{"formula": "WGeO4", "sg": "Pnna", "case": "+1% (001) biaxial strain", "xc": "DFT-r2SCAN", "energy difference ΔE with respect to the unstrained lattice [meV/atom]": 1.281, "average in-plane stress (σxx + σyy)/2 (tensile > 0) [GPa]": 1.850}
{"formula": "Zr2Hf2Ge3", "sg": "C2/m", "xc": "PET-OMAD-S (machine-learned potential)", "cell volume per atom [A^3/atom]": 20.9}
{"formula": "CoNi6Sb", "sg": "P4/mmm", "case": "+0.5% biaxial strain in the (110) plane", "xc": "DFT-PBEsol", "cell volume per atom [A^3/atom]": 11.5}
{"formula": "LaNi2N4", "sg": "I41/a", "xc": "vdW-DF", "remark": "doubtful: it includes the strain energy of another functional's geometry", "E_f [eV per atom]": 0.10}
{"formula": "In7Te", "sg": "Fm-3m", "case": "+1.5% uniaxial strain parallel to [110]", "xc": "DFT (LDA)", "remark": "doubtful: the k-mesh, or the interpolation on it, may be too coarse", "DOS near EF (about ±0.2 eV) [states/eV per atom]": 0.391}
{"formula": "SrCaMgPAs", "sg": "Cmc21", "case": "+3.6% biaxial strain in the (100) plane, other dimensions held", "xc": "DFT-r2SCAN", "me* [mₑ]": 0.40}
{"formula": "Ti2WC2", "sg": "P4/mbm", "xc": "PET-MAD-S 1.6 (machine-learned potential)", "lowest q = 0 optical phonon frequency ν_opt (minus sign if imaginary) [cm-1]": 161.2}
{"formula": "YbIn", "sg": "Pm-3m", "xc": "MS0", "mean Fermi velocity ⟨vF⟩ [10⁵ m/s]": 9.364}
{"formula": "Ca3MgZn2N2P2", "sg": "Pm", "xc": "DFT-PBEsol", "me* [mₑ]": 0.70}
{"formula": "Ti3CrSi4", "sg": "R-3m", "xc": "DFT-r2SCAN", "remark": "doubtful: it includes the strain energy of another functional's geometry", "E_f [eV per atom]": -0.33}
{"formula": "ordered Ba1.5Ca0.5Ag2SeTeF2", "sg": "I4mm", "case": "+2.4% biaxial strain in (001), no Poisson relaxation", "xc": "r2SCAN0", "calculated minimum direct energy gap [eV]": 2.771}
{"formula": "Re2MoSe4Te2", "sg": "P3m1", "xc": "DFT-r2SCAN", "remark": "doubtful: it includes the strain energy of another functional's geometry", "E_f [eV per atom]": -0.18}